We ran r2SCAN ΔSCF on r2SCAN+rVV10 geometries on a surface Ru atom (bonded to 6 Al and 4 Ru, and to W of the adsorbate; 0.4 Å below the adsorbate-free surface's top heavy atom) beside intact adsorbed WF6 on clean (110) surface of RuAl (coverage 1.00 per nm²) (remark: its lab check passed, but had no case like this; partly dissociated, with a bond stretched by over 18%; at best metastable, as a reacted form is lower) and found that its Ru 3d5/2 binding energy shift relative to the substrate peak is 0.50 eV, its initial-state contribution to the Ru 3d5/2 core-level shift relative to the substrate peak is 0.38 eV and its core-hole screening contribution to the Ru 3d5/2 BE shift relative to the substrate signal is 0.12 eV.